First-principles data

## BaCa₂ZnO₄ (Cmmm, #65)
DFT-PBEsol results
transverse sound velocity vt of the polycrystalline aggregate: 2.446 km s⁻¹
Debye characteristic temperature from elastic data: 339.2 K

## PrIrSi (P4/nmm, #129)
DFT-PBEsol results
transverse sound velocity vt of the polycrystalline aggregate: 2.268 km s⁻¹
Debye characteristic temperature from elastic data: 280.6 K